[r2SCAN+rVV10] SiO2(101) (α-cristobalite, single SiOH: 4.9 nm⁻²), O atom (in C7H9O2Si; bonded to C and Si; accepting an H bond from O) of the adsorbed product of the step O-SiPh(OMe)2* + H2O → O-SiPh(OH)(OMe)* + MeOH (earlier: SiPh(OMe)3 binds at O-H and loses OMe as MeOH), adsorbed at a surface density of 0.61 × 10¹⁴ per cm² (remark: the product may have lower forms): O–C bond length = 1.44 angstrom, O–Si bond length = 1.64 angstrom, H···A distance as acceptor A in O–H···A = 1.98 angstrom, height h above the top non-H atom of the adsorbate-free slab = 1.4 angstrom